Pca2_1 ZrO2 (111) slab in vacuum (5 cation layers), polar axis c, with 1 × (3 O replaced by 2 N) on each face per 46 Å² cell; one-shot HSE06 on r2SCAN+rVV10 orbitals and geometries (remark: not checked against measurements; the k-mesh can miss a band edge); ionisation energy (polarization's positive face): 5.55 eV; electron affinity (polarization's positive face): 1.65 eV; electron affinity (polarization's negative face): 2.71 eV; calculated band gap (counting any surface states): 3.90 eV
4-cation-layer unsupported (101) slab of anatase TiO2 (space group I41/amd), 2×1 cell, with 1 × (3 O replaced by 2 N) on each face per 39 Å² cell; one-shot HSE06 on r2SCAN+rVV10 orbitals and geometries (remark: this method missed its lab check; the k-mesh can miss a band edge); ionisation energy (from the bulk band edge, mean of both faces): 7.48 eV
Pca2_1 Hf0.5Zr0.5O2 (101) slab in vacuum (8 cation layers), polar axis c, Hf and Zr in alternate planes, with 1 NH3 taken up on each face per 37 Å² cell; r2SCAN+rVV10 (remark: the same calculation in HSE06 missed its lab check; it may have no barrier to the lower form; sensitive to the arrangement of H; only metastable; the k-mesh can miss a band edge); ionisation energy (from the bulk band edge, polarization's positive face): 5.54 eV; ionisation energy (from the bulk band edge, polarization's negative face): 7.43 eV
antipolar o-HfO2 (001) film (Pbca, freestanding, 6 cation layers thick), indexed on a 10.0 × 5.2 × 5.0 Å cell, bare, doped with 1 Si for Hf per 52 Å² cell, dopants in the second cation layer; one-shot HSE06 on r2SCAN+rVV10 orbitals and geometries (remark: not checked against measurements; includes a lasting rearrangement of the host; the k-mesh can miss a band edge); ionisation energy (face near the dopants): 7.50 eV; ionisation energy (far face): 7.85 eV; electron affinity (face near the dopants): 2.27 eV; electron affinity (far face): 2.61 eV; calculated band gap (counting any surface states): 5.24 eV